First-principles data

PET-MAD-S 1.6 (machine-learned potential) predicts that Ba2GaTaO6 [Fm-3m] has a minimum optical phonon frequency ω<sub>min</sub> at the Γ point (imaginary modes negative) of 137.4 cm⁻¹.
SevenNet-0 (machine-learned potential) predicts that monoclinic In<sub>5</sub>BN<sub>5</sub>Sb [Cm, monoclinic] has a minimum optical phonon frequency ω<sub>min</sub> at the Γ point (imaginary modes negative) of -429.6 cm⁻¹.
HSE06 gives YAuSi [P63/mmc] a minimum optical phonon frequency ω<sub>min</sub> at the Γ point (imaginary modes negative) of -46.18 cm⁻¹.
SevenNet-l3i5 (machine-learned potential) gives Cd3Cu3TeS3Se2 [Cm] a minimum optical phonon frequency ω<sub>min</sub> at the Γ point (imaginary modes negative) of 31.94 cm⁻¹.
EAM (force field) predicts that orthorhombic Al<sub>2</sub>NiPtCo<sub>4</sub> [Cmmm, orthorhombic] has a minimum optical phonon frequency ω<sub>min</sub> at the Γ point (imaginary modes negative) of 80.03 cm⁻¹.
PBEsol predicts that trigonal AlAgBaF<sub>6</sub> [P312, trigonal] has a minimum optical phonon frequency ω<sub>min</sub> at the Γ point (imaginary modes negative) of -38.39 cm⁻¹, a threshold energy for strong absorption (10 per micrometer) of 6.183 eV, a R(589 nm) of 4.487 %, an optical constant n at 589 nm of 1.538, an imaginary part of the refractive index at 589 nm of 0.000 and an optical constant n at 193 nm of 1.834.
PBEsol predicts that NiCu15 [P-6m2] has a minimum optical phonon frequency ω<sub>min</sub> at the Γ point (imaginary modes negative) of 78.30 cm⁻¹.
PBEsol predicts that Ba2CoPO6 [Fm-3m] has a minimum optical phonon frequency ω<sub>min</sub> at the Γ point (imaginary modes negative) of 110.0 cm⁻¹.
PBEsol gives FeRh4Zn2Sn [P4/mmm] a minimum optical phonon frequency ω<sub>min</sub> at the Γ point (imaginary modes negative) of 96.04 cm⁻¹.
MACE-MPA-0 (machine-learned potential) gives tetragonal Sc<sub>3</sub>O<sub>4</sub>Br [P4/mmm, tetragonal] a minimum optical phonon frequency ω<sub>min</sub> at the Γ point (imaginary modes negative) of -53.44 cm⁻¹.
rVV10 predicts that trigonal WNbS<sub>2</sub>Se<sub>2</sub> [P-3m1, trigonal] has a minimum optical phonon frequency ω<sub>min</sub> at the Γ point (imaginary modes negative) of 14.27 cm⁻¹.
MACE-MPA-0 (machine-learned potential) predicts that hexagonal InHf<sub>3</sub> [P6<sub>3</sub>/mmc, hexagonal] has a minimum optical phonon frequency ω<sub>min</sub> at the Γ point (imaginary modes negative) of 48.26 cm⁻¹.
MACE-MPA-0 (machine-learned potential) predicts that Cu2GaTiS4 [I-4] has a minimum optical phonon frequency ω<sub>min</sub> at the Γ point (imaginary modes negative) of 69.89 cm⁻¹.
PET-MAD-S 1.6+D3(BJ) (machine-learned potential) gives trigonal Cd<sub>3</sub>HgS<sub>3</sub>Te [P3m1, trigonal] a minimum optical phonon frequency ω<sub>min</sub> at the Γ point (imaginary modes negative) of 23.20 cm⁻¹.
PET-MAD-S 1.6 (machine-learned potential) predicts that rhombohedral B<sub>7</sub>P<sub>2</sub>AsSb<sub>4</sub> [R3m, rhombohedral] has a minimum optical phonon frequency ω<sub>min</sub> at the Γ point (imaginary modes negative) of 57.76 cm⁻¹.
PBEsol predicts that rhombohedral SnPdF<sub>6</sub> [R-3m, rhombohedral] has a minimum optical phonon frequency ω<sub>min</sub> at the Γ point (imaginary modes negative) of -78.69 cm⁻¹.
r²SCAN predicts that D022 Al<sub>3</sub>Ta [I4/mmm, tetragonal] has a minimum optical phonon frequency ω<sub>min</sub> at the Γ point (imaginary modes negative) of 164.3 cm⁻¹.
SevenNet-l3i5 (machine-learned potential) gives Au3Ag4 [Immm] a minimum optical phonon frequency ω<sub>min</sub> at the Γ point (imaginary modes negative) of 31.21 cm⁻¹.
MACE-MPA-0 (machine-learned potential) gives MnNiS2O8 [P-3m1] a minimum optical phonon frequency ω<sub>min</sub> at the Γ point (imaginary modes negative) of -36.81 cm⁻¹.
PET-MAD-S 1.6+D3(BJ) (machine-learned potential) predicts that AuCd2GaS4 [I-42m] has a minimum optical phonon frequency ω<sub>min</sub> at the Γ point (imaginary modes negative) of -44.84 cm⁻¹.
PET-OMat-S (machine-learned potential) predicts that cubic Zn<sub>4</sub>NbSc [F-43m, cubic] has a minimum optical phonon frequency ω<sub>min</sub> at the Γ point (imaginary modes negative) of 91.20 cm⁻¹.
PBEsol predicts that GdCr2Ge2 [I4/mmm] has a minimum optical phonon frequency ω<sub>min</sub> at the Γ point (imaginary modes negative) of 71.04 cm⁻¹.
PET-OMat-S (machine-learned potential) gives orthorhombic InB<sub>4</sub>Sb<sub>5</sub> [Imm2, orthorhombic] a minimum optical phonon frequency ω<sub>min</sub> at the Γ point (imaginary modes negative) of 44.63 cm⁻¹.
HSE03 gives tetragonal Mg<sub>2</sub>ZnTi [P4/mmm, tetragonal] a minimum optical phonon frequency ω<sub>min</sub> at the Γ point (imaginary modes negative) of 151.4 cm⁻¹.